Calculated properties

Q: What does r2SCAN+rVV10 give for cubic ScAl3(111) on cubic BaF2(111) (remark: this method failed a lab check: work of separation)?
A: The W_sep is 0.535 J/m².

Q: What does r2SCAN+rVV10 with HSE06 band edges give for a cubic CaO(100)/α-B6O(01-12) junction?
A: The barrier height for holes going from the film to the substrate is -1.71 eV and the barrier height for electrons going from the substrate to the film is 0.794 eV.

Q: What does r2SCAN with hybrid band edges give for amorphous Sc0.6Al0.4O1.5/4H-SiC (remark: a learned potential made the glass)?
A: The valence band offset (VBO, barrier for holes) is 2.12 eV.

Task: estimate the r2SCAN+rVV10 with HSE06 band edges result for Pbcm PbO(100) on P3221 SiO2(10-10).
Answer: barrier height for holes going from the film to the substrate 1.70 eV and barrier height for electrons going from the substrate to the film -3.26 eV

Task: estimate the r2SCAN+rVV10 result for hexagonal NbSi2(0001) on hexagonal TaSi2(0001), fit 2.
Answer: W_sep 5.29 J/m², shortest nearest-neighbor distance across the interface 2.54 Å and work function of the film minus that of the substrate -0.166 eV

Q: What does r2SCAN+rVV10 give for P42/mnm TaO2(110) on Cmcm CaSO4(010) (remark: this method failed a lab check: work of separation)?
A: The W_sep is 0.578 J/m².

Q: What does r2SCAN+rVV10 give for tetragonal FeNi(101) on fcc Au(111)?
A: The W_sep is 3.21 J/m², the shortest nearest-neighbor distance across the interface is 2.50 Å and the work function of the film minus that of the substrate is -0.297 eV.

Q: What does r2SCAN+rVV10 with HSE06 band edges give for the fcc Au(111)/γ-Sr2GeSe4(010) interface, fit 3 (remark: this method failed a lab check: a barrier's change between two metals on one substrate)?
A: The barrier height Φ_Bn is 1.51 eV and the barrier height Φ_Bp is 1.12 eV.

Task: estimate the r2SCAN+rVV10 result for hexagonal Hf2S(0001) on trigonal Te(10-10).
Answer: shortest nearest-neighbor distance across the interface 2.79 Å and interface dipole -0.378 eV

Task: estimate the r2SCAN+rVV10 with HSE06 band edges result for a tetragonal AgAuF4(100)/cubic MgSe(100) junction.
Answer: barrier height for holes going from the film to the substrate -1.03 eV and barrier height for electrons going from the substrate to the film -1.27 eV

Task: estimate the r2SCAN+rVV10 result for Ca4N2S [Cmcm, no. 63].
Answer: magnetic moment 0.00 μ_B/atom

Task: estimate the r2SCAN+rVV10 with HSE06 band edges result for a rhombohedral KSmS2(10-14)/cubic ZnSe(110) junction (remark: 4f levels left out).
Answer: barrier height for holes going from the film to the substrate -0.235 eV and barrier height for electrons going from the substrate to the film 0.515 eV

Task: estimate the r2SCAN with hybrid band edges result for amorphous Sc0.8Ti0.2O1.6 on 4H-SiC (remark: a learned potential made the glass; this method failed a lab check: barrier for electrons).
Answer: conduction band offset (CBO, the insulator relative to the semiconductor) 0.250 eV

Task: estimate the r2SCAN+rVV10 with HSE06 band edges result for the Na(110)/BaO-terminated cubic perovskite-type BaZrO3(001) interface.
Answer: barrier height Φ_Bn 0.839 eV

Task: estimate the r2SCAN+rVV10 result for orthorhombic NbB(010) on orthorhombic AuSn4(010).
Answer: W_sep 2.88 J/m², shortest nearest-neighbor distance across the interface 2.73 Å and work function of the film minus that of the substrate -0.360 eV

Task: estimate the r2SCAN+rVV10 with HSE06 band edges result for a β-YSF(10-10)/tetragonal BaTe3(001) junction.
Answer: barrier height for holes going from the film to the substrate -1.05 eV and barrier height for electrons going from the substrate to the film 1.10 eV

Task: estimate the r2SCAN+rVV10 result for Ti(0001) on KCl(001) (rock salt structure) (remark: this method failed a lab check: a work of adhesion's change between two substrates).
Answer: W_sep 0.530 J/m², work of adhesion (lesser of the work of separation and twice the metal surface energy) 0.532 J/m² and Young's contact angle 141 deg

Q: What does r2SCAN+rVV10 give for Ir(111) on Sc2Si2O7(110) (thortveitite structure)?
A: The film–substrate separation is 2.13 Å.

Q: What does r2SCAN+rVV10 give for monoclinic Y2MoO6(010) on monoclinic ZrSe3(001), fit 2?
A: The W_sep is 0.325 J/m², the shortest nearest-neighbor distance across the interface is 3.07 Å and the interface dipole is 0.332 eV.

Task: estimate the r²SCAN result for LiTiAl6 [P4/mmm].
Answer: calculated band gap 0.00 eV

Task: estimate the r²SCAN result for the Pd/InGaAs2(110) contact.
Answer: γ_int -1.23 J/m²

Q: What does r2SCAN with HSE06 band edges give for the Ta/BeTe(001) contact (remark: this method failed a lab check: a barrier's change between two contacts on one III–V crystal; this method failed a lab check: a barrier's change between two nitrides or other such compounds on Si or Ge)?
A: The barrier height Φ_Bn is 2.22 eV and the barrier height Φ_Bp is 0.185 eV.

Task: estimate the r2SCAN+rVV10 with HSE06 band edges result for a trigonal Ge2As2Te5(0001)/hexagonal BaAgSb(0001) junction.
Answer: barrier height for holes going from the film to the substrate -0.832 eV and barrier height for electrons going from the substrate to the film -0.736 eV

Task: estimate the r2SCAN+rVV10 result for cuprite Cu2O(110) on cubic RbH(110).
Answer: W_sep 1.87 J/m², shortest nearest-neighbor distance across the interface 1.50 Å and interface dipole 2.38 eV